First-principles data

compound & space group & system & theory & remark & ionization energy [eV] \\
\hline
Sr2ScNbO6 & P21/c & (010) surface, 5.7 Å film & DFT-HSE06 & - & 5.8 \\
KN3 & R-3m & (11-20) surface, 4.1 Å film & DFT-PBEsol & - & 5.3 \\
monoclinic HfMgO6Y2 & P21/c, no. 14 & (010)-oriented surface, film 8.5 angstroms in thickness & DFT-HSE06 & - & 6.7 \\
V2Ti2O7 & C2/m & (010) surface, 8.6 Å film & DFT-HSE06 & - & 5.8 \\
high-pressure O3U & - & (100)-oriented surface, film 13.0 angstroms in thickness & DFT-PBEsol & - & 7.0 \\
Ba2AuCuAs2 & P-6m2 & (11-20) surface, 8.8 Å film & vdW-DF-C09 & - & 3.1 \\
tetragonal Br2ClIn2K & I4/mmm, no. 139 & (110)-oriented surface, film 6.4 angstroms in thickness & DFT-r2SCAN & - & 5.1 \\
tetragonal NiRuSb2Ti2 & I-42d, no. 122 & (110)-oriented surface, film 6.3 angstroms in thickness & HISS & - & 4.5 \\
LaNiBi & F-43m & (110) surface, 7.0 Å film & r2SCAN+rVV10 & - & 3.6 \\
monoclinic O3SrTc & C2/m, no. 12 & (100)-oriented surface, film 12.2 angstroms in thickness & DFT-HSE06 & - & 4.2 \\
I5InTl4 & - & thin (010)-oriented layer, thickness ≈ 10 Å, Ag substituted for the outermost In & DFT-PBEsol & - & 5.1 \\
CdAs2 & P21/c & (001) surface, 8.2 Å film & HSEsol & doubtful: the cells may differ in a second way, such as a distortion that only some of them made, so their differences needn't come from the stated change & 4.9 \\
monoclinic BC2CsF8 & P21/m, no. 11 & (010)-oriented surface, film 11.3 angstroms in thickness & DFT-PBEsol & - & 7.2 \\
monoclinic AsFrSe3 & P21, no. 4 & (100)-oriented surface, film 19.8 angstroms in thickness & DFT-PBEsol & - & 3.9 \\
ClLi & - & thin (110)-oriented layer, thickness ≈ 12 Å, Na substituted for the outermost Li & DFT-HSE06 & - & 6.0 \\
InGa4As5 & I-4m2 & (100) surface, 4.1 Å film & DFT-r2SCAN & - & 5.3 \\
orthorhombic CNaNpO5 & Pmn21, no. 31 & (100)-oriented surface, film 4.9 angstroms in thickness & HISS & - & 6.7 \\
tetragonal Br2Cl4Cs2Te & I4/mmm, no. 139 & (100)-oriented surface, film 15.1 angstroms in thickness & v2-sregTM & - & 6.4 \\
monoclinic GeN2Sr & P21/c, no. 14 & (001)-oriented surface, film 7.9 angstroms in thickness & DFT-PBEsol & - & 3.4 \\
monoclinic HfO2 & C2/m, no. 12 & (100)-oriented surface, film 7.7 angstroms in thickness & DFT-PBEsol & - & 7.0 \\
HfGeO4 & P4/nbm & (100) surface, 12.7 Å film & DFT-r2SCAN & - & 7.8 \\
HfZrSn2S8 & - & (100) film, about 12 Å thick, with Te for the outermost S & TASK & - & 5.4 \\
monoclinic AgCdInSe3 & Cm, no. 8 & (010)-oriented surface, film 10.7 angstroms in thickness & DFT-r2SCAN & - & 5.7 \\
tetragonal Br6Cs2HgPt & I4/mmm, no. 139 & (100)-oriented surface, film 11.7 angstroms in thickness & DFT-PBEsol & - & 5.6 \\